Simulation summary

formula  space group  system  method  remark  result
(10$\bar{1}$0)-oriented AlCoHf surface  P$\bar{6}$2m, #189  17.7 Å thick  BLYP  -  density of electronic states g(E) within roughly 0.2 eV on either side of the Fermi level 0.793 states/eV per atom
orthorhombic CsMnO4  Pnma  -  hybrid DFT (HSE06)  -  calculated energy gap 3.71 eV
Y3Ru2Zn  P4/mmm  -  DFT-PBEsol  -  volume per atom 20.0 Å³/atom
Al$_4$CoTi  Amm2, #38  neutral Al on the Co site, supercell of 36 atoms  hybrid DFT (HSE06)  -  density of electronic states g(E) within roughly 0.4 eV on either side of the Fermi level 0.368 states/eV per atom
Fe$_{10}$Si  C2/m, #12  -  MACE-MPA-0 (machine-learned potential)  -  volume per atom 11.7 Å³/atom
(11$\bar{2}$0)-oriented Hg$_2$U surface  P6/mmm, #191  5.1 Å thick  DFT-PBEsol  -  density of electronic states g(E) within roughly 0.2 eV on either side of the Fermi level 2.255 states/eV per atom; spin polarization around the Fermi energy 54.79 %; largest on-site spin moment 2.687 μ_B
(10$\bar{1}$0)-oriented hR24-tungsten triboride surface  -  6.0 Å thick  hybrid DFT (HSE06)  -  calculated energy gap 0.00 eV
Ta11Ru  C2/m  neutral O interstitial, 24-atom cell  hybrid DFT (HSE06)  -  density of electronic states g(E) within roughly 0.4 eV on either side of the Fermi level 0.682 states/eV per atom
lithium chromium pyrophosphate  P2$_1$, #4  As substituting for O (site 1 of 7), sublattice concentration 1/28  DFT-PBEsol  -  net spin magnetization integrated over the cell 11 μ_B; largest on-site spin moment 2.486 μ_B
(0 0 1)-oriented Cu$_4$Ni$_4$Pd surface  I4/mmm, #139  5.3 Å thick  r²SCAN+rVV10  -  density of electronic states g(E) within roughly 0.2 eV on either side of the Fermi level 0.876 states/eV per atom; spin polarization around the Fermi energy -62.73 %; largest on-site spin moment 0.795 μ_B
Hf8C4N3  C2/m  neutral N-on-C antisite (site 2 of 3), 30-atom cell, from the pure elements  DFT-PBEsol  -  formation energy -1.86 eV
fcc palladium  -  substitutional Re impurity, 12.5% Re doping  LAK  doubtful  net spin magnetization integrated over the cell 3.486 μ_B